First-principles data

Formula  Space group  Case  Theory  Remark  Result  observed
Sn<sub>3</sub>S<sub>2</sub>Se<sub>4</sub>  C2/m  sheet, N = 2 layers  LDA  -  calculated bandgap 0.8 eV  -
WGeSi  Amm2  Sn substituting for Ge (next to 1 Ge, 4 Si and 5 W), 25% Sn  PBEsol  -  unit-cell parameter a 3.283 angstrom; b-axis lattice constant 6.607 angstrom; c lattice constant 16.24 angstrom; mean dopant-site bond length (CN = 10) 2.765 angstrom; ΔV/V (per-atom volumes) 3.857 %  -
SbTe  P-3m1  -  r²SCAN+rVV10  -  calculated HOMO-LUMO energy gap ΔE<sub>HL</sub> 0.073 eV  -
Ga<sub>3</sub>PAs<sub>2</sub>  P3m1  C<sub>P</sub> center, 1/4 substitution  PBE  doubtful  substitutional energy 2.8 eV  -
RuCuAl<sub>4</sub>  R-3m  -  PBEsol  -  DOS within ~0.4 eV of E<sub>F</sub> 0.387 states/eV per atom  -
W2SSe3  P2/m  sheet, 2 layers  PBE  -  m<sub>h</sub>* (harmonic average over directions) 1.083 m_0  -
TaNbO<sub>5</sub>(010)  P2<sub>1</sub>/m  7.7 Å thick film  LDA  -  ionisation energy 6.6 eV  -
Fe<sub>3</sub>PtNi<sub>2</sub>  C2/m  -  PBEsol  -  ΔE<sub>f</sub> -0.1 eV per atom  -
InGaSeTe  -  Pb<sub>Ga</sub> center in a sheet, 1/9 substitution  PBEsol  -  unit-cell parameter a 4.054 angstrom; out-of-plane distance between the outermost atoms 5.384 angstrom; mean dopant-site bond length (CN = 4) 2.889 angstrom; per-atom area change ΔA/A<sub>0</sub> 2.051 %  -
CdCu<sub>2</sub>(110)  I4/mmm  10.9 Å thick film  PBE  -  average nearest-neighbour interatomic distance 2.569 angstrom; z<sub>max</sub> − z<sub>min</sub> of the slab's atomic positions 9.095 angstrom; smallest interatomic separation 2.465 angstrom  -
chalcopyrite-type zinc germanium diphosphide(110)  -  3.9 Å thick film  LDA  -  electron affinity 4.6 eV  ZnGeP2 (I-42d): electron affinity 3.58 eV
TaW<sub>2</sub>Mo<sub>2</sub>(010)  Fmm2  4.5 Å thick film  PBE  -  average nearest-neighbour interatomic distance 2.599 angstrom; z<sub>max</sub> − z<sub>min</sub> of the slab's atomic positions 2.384 angstrom; smallest interatomic separation 2.514 angstrom  -